Calculated properties

Within PBEsol, MnPd<sub>8</sub> in I4/mmm, tetragonal is found to have a spin polarisation near the Fermi level of 14.68 %, a shear modulus (Hill average) of 64.45 GPa, a Young's modulus (Hill average) of 173.9 GPa, an elastic constant C11 of 301.1 GPa, an elastic constant C12 of 105.9 GPa and an elastic constant C13 of 169.6 GPa.
Within PBEsol, Fe<sub>3</sub>Ni<sub>2</sub> in I4/mmm, tetragonal (remark: doubtful) is found to have a spin polarisation near the Fermi level of -28.22 %.
Within PBEsol, O<sub>6</sub>TaV<sub>2</sub>Zr in R3, rhombohedral is found to have a spin polarisation near the Fermi level of 50.82 % and a largest spin moment on one atom of 1.742 μB.
Fe<sub>8</sub>MnPdPt<sub>2</sub> in Amm2, orthorhombic ([001]–[010] shear strain: +4.5%) was studied in EV93 (remark: not the ground state), where its spin polarisation near the Fermi level equals -57.81 % and its largest spin moment on one atom equals 3.564 μB.
Within PBEsol, UCo6Ge6 in P6/mmm (+2.4% uniaxial strain along [11-20]) is found to have a spin polarisation near the Fermi level of 28.61 % and a uniaxial stress, positive in tension of 5.611 GPa.
Cr<sub>5</sub>Ir in P4/mmm, tetragonal (at 4 GPa) was studied in PBEsol, where its spin polarisation near the Fermi level equals 4.80 %.
Al<sub>5</sub>Co<sub>2</sub>IrNiRu in Amm2, orthorhombic was studied in r2SCAN, where its spin polarisation near the Fermi level equals 38.08 % and its largest spin moment on one atom equals 0.644 μB.
Within LAK, AcMnO<sub>6</sub>Te in P312, trigonal is found to have a spin polarisation near the Fermi level of 100 % and a largest spin moment on one atom of 3.788 μB.
AlCo<sub>2</sub>Nd<sub>2</sub> in Immm, orthorhombic was studied in SOGGA (remark: doubtful), where its spin polarisation near the Fermi level equals 76.56 % and its largest spin moment on one atom equals 3.029 μB.
Co<sub>8</sub>Nb in I4/mmm, tetragonal was studied in r2SCAN, where its spin polarisation near the Fermi level equals -57.33 % and its largest spin moment on one atom equals 1.675 μB.
Within PBEsol, Co<sub>2</sub>Cu<sub>2</sub>Ti<sub>3</sub> in I4/mmm, tetragonal (at 3 GPa) is found to have a spin polarisation near the Fermi level of -28.45 % and a largest spin moment on one atom of 0.407 μB.
MoReSe<sub>6</sub>Ti in P3m1, trigonal was studied in LAK (remark: doubtful), where its spin polarisation near the Fermi level equals 64.74 %.
FeNiPt<sub>6</sub> in P4/mmm, tetragonal (biaxially strained by -1% in the (001) plane) was studied in r2SCAN (remark: doubtful), where its spin polarisation near the Fermi level equals -22.30 %.
Within PBEsol, MnWC2 in P63/mmc (on the lattice of MnWN2) (remark: doubtful) is found to have a spin polarisation near the Fermi level of 15.82 % and a largest spin moment on one atom of 0.413 μB.
Co<sub>3</sub>Ni<sub>3</sub>Sn<sub>2</sub> in R3m, rhombohedral was studied in BEEF-vdW, where its spin polarisation near the Fermi level equals -62.30 % and its largest spin moment on one atom equals 1.624 μB.
Within r2SCAN-L, Fe<sub>2</sub>NiPd<sub>3</sub>Pt<sub>2</sub> in Pmm2, orthorhombic is found to have a spin polarisation near the Fermi level of -48.66 % and a largest spin moment on one atom of 3.051 μB.